Simulation summary

According to DFT-HSE06, orthorhombic CaZnO2 (space group No. 62) has a heat of formation of -2.22 eV atom⁻¹. At the SevenNet-l3i5+D3(BJ) (machine-learned potential) level, Bi2OS2 (space group C2/m) shows a heat of formation of -0.72 eV atom⁻¹.